We ran PET-OMAD-S+D3(BJ) (machine-learned potential) on NaLiTaNbO6 (R3) (-2.4% biaxial strain in the (0001) plane, other dimensions held) and found that its energy relative to the unstrained cell is 12.18 meV/atom and its mean in-plane stress, positive in tension is -7.903 GPa. When a two-dimensional (2D) nanosheet of MoWS₄ (+6% in-plane uniaxial strain perpendicular to the shortest lattice vector) is calculated with GFN1-xTB (tight binding), the energy relative to the unstrained cell is 27.75 meV/atom and the uniaxial stress, positive in tension is 4.604 N/m. When a sheet of MoSeTe (+1% biaxial strain in its plane) is calculated with Stillinger-Weber (force field), the energy relative to the unstrained cell is 2.447 meV/atom and the mean in-plane stress, positive in tension is 1.123 N/m. We ran GGA-PBE on KO₃Cl (Pnma, no. 62) (shear strain of +6.75% between the [001] and [100] directions) and found that its energy relative to the unstrained cell is 1.661 meV/atom and its shear stress is 0.411 GPa. When Zn₇S₄Se₃ (R3m, no. 160) (biaxial ε_∥ = -0.8%, (0001) plane) is calculated with MACE-MPA-0 (machine-learned potential), the energy relative to the unstrained cell is 1.158 meV/atom and the mean in-plane stress, positive in tension is -1.085 GPa. When AlIn₃O₆ (R3, no. 146) (biaxial ε_∥ = +1.2%, (0001) plane) is calculated with MACE-MPA-0 (machine-learned potential), the energy relative to the unstrained cell is 3.651 meV/atom and the mean in-plane stress, positive in tension is 4.047 GPa. When CdHgAsI (R3m) (+2.25% biaxial strain in the (11-20) plane) is calculated with MACE-MPA-0 (machine-learned potential), the energy relative to the unstrained cell is 4.989 meV/atom and the mean in-plane stress, positive in tension is 0.939 GPa. When In4Ga3P2As5 (R3m) (+1.2% biaxial strain in the (0001) plane) is calculated with GGA-PBE, the energy relative to the unstrained cell is 2.576 meV/atom and the mean in-plane stress, positive in tension is 1.335 GPa. When LuBiAl2O6 (R3) (-2.4% biaxial strain in the (0001) plane) is calculated with SevenNet-0 (machine-learned potential), the energy relative to the unstrained cell is 16.53 meV/atom and the mean in-plane stress, positive in tension is -10.39 GPa. When IrCoAl2 (P4/mmm) (+1.2% uniaxial strain along [001]) is calculated with CHGNet 0.3.0 (machine-learned potential), the energy relative to the unstrained cell is 0.175 meV/atom and the uniaxial stress, positive in tension is 0.492 GPa. We ran GGA-PBEsol on zinc-blende AlP (F-43m) (-1.6% uniaxial strain along [110]) and found that its energy relative to the unstrained cell is 2.073 meV/atom and its uniaxial stress, positive in tension is -2.030 GPa. When ZnSiO3 (R32) (+1.5% uniaxial strain along [11-20]) is calculated with rigid-ion Morse (force field), the energy relative to the unstrained cell is 1.331 meV/atom and the uniaxial stress, positive in tension is 3.071 GPa.